Within DFT (r2SCAN), CaCuW2O8 [No. 2] is found to have a largest spin moment on one atom of 0.682 μB.

Within hybrid DFT (HSE06), Sc2V2O7 [No. 12] is found to have a largest spin moment on one atom of 0.872 μB.

Ta incorporated on the Zr sublattice in cubic MgZrF6 (1 in 4) was studied in DFT (r2SCAN) (remark: doubtful), where its largest spin moment on one atom equals 0.539 μB.

a (11-20)-oriented Li2UN2 surface [No. 164] (8.6 Å film) was studied in hybrid DFT (HSE06), where its largest spin moment on one atom equals 1.705 μB.

Within DFT (r2SCAN), Rb5KMo2Se8 [No. 111] is found to have a largest spin moment on one atom of 0.900 μB.

Within DFT (r2SCAN), Ni2Ge3O8 [C2/m] is found to have a largest spin moment on one atom of 1.676 μB.

The (100) surface of RbNa2NiO2 [I4/mmm] (6.9 Å film) was studied in hybrid DFT (HSE06), where its largest spin moment on one atom equals 0.951 μB.

Within DFT (r2SCAN), Sc7NiCl12 [No. 148] is found to have a largest spin moment on one atom of 0.536 μB.

Within r2SCAN+rVV10, a (001)-oriented LaCrS3 surface [No. 62] (6.5 Å film) is found to have a largest spin moment on one atom of 2.945 μB.

Within DFT-PBEsol, a (110)-oriented K2MnH6 surface [No. 225] (8.6 Å film) is found to have a largest spin moment on one atom of 2.483 μB.

SrCuO6I [No. 149] was studied in r2SCAN+D4, where its largest spin moment on one atom equals 1.019 μB.

Within r2SCAN+rVV10, monoclinic La2MnNiO6 is found to have a largest spin moment on one atom of 2.760 μB. When La2MnNiO6 (double perovskite) is measured, the ordered moment is 3 μB (ceramic, for Mn, neutron diffraction).

Ru incorporated on the Si sublattice in Ba3SiO5 [No. 140] (1 in 4) was studied in r2SCAN+D3(BJ)-ATM (remark: doubtful: differences from other cells or methods may come from unequal k-meshes, smearings or other settings), where its largest spin moment on one atom equals 1.007 μB.

Within mBEEF, CuHgF5 [P-1] is found to have a largest spin moment on one atom of 1.072 μB.

Within DFT (r2SCAN), a (100)-oriented V2AgO6 surface [No. 2] (3.5 Å film) (remark: doubtful) is found to have a largest spin moment on one atom of 0.457 μB.

ZrV2SnSe8 [P2/m] was studied in HSEsol, where its largest spin moment on one atom equals 1.779 μB.

W incorporated on the Ta sublattice in NaBi2TaO6 [No. 146] (1 in 4) was studied in DFT (r2SCAN) (remark: doubtful: differences from other cells or methods may come from unequal k-meshes, smearings or other settings), where its largest spin moment on one atom equals 0.437 μB.

a (010)-oriented δ-Mn2GeO4 surface (4.6 Å film) was studied in hybrid DFT (HSE06) (remark: not the ground state; doubtful: the result may have an error that comes from the set-up or the analysis), where its largest spin moment on one atom equals 4.132 μB.

A neutral Cs interstitial in Cs2HgI4 [No. 4] (28-atom cell) was studied in v2-sregTM, where its largest spin moment on one atom equals 0.274 μB.

a (010)-oriented RbCo3O6 surface [No. 12] (8.4 Å film) was studied in DFT (r2SCAN), where its largest spin moment on one atom equals 2.060 μB.

a (10-10)-oriented Ba3MnSb2O6 surface [No. 164] (10.0 Å film) was studied in hybrid DFT (HSE06), where its largest spin moment on one atom equals 4.090 μB.

Ga incorporated on the Zr sublattice in monoclinic ZrO2 [No. 14] (1 in 8) was studied in TM, where its largest spin moment on one atom equals 0.223 μB.

Se incorporated on the I sublattice in CaI2 [No. 166] (1 in 24) was studied in DFT (LDA) (remark: doubtful: differences from other cells or methods may come from unequal k-meshes, smearings or other settings), where its largest spin moment on one atom equals 0.759 μB.

MgMnVP2O8F2 [No. 2] was studied in r2SCAN+rVV10, where its largest spin moment on one atom equals 3.778 μB.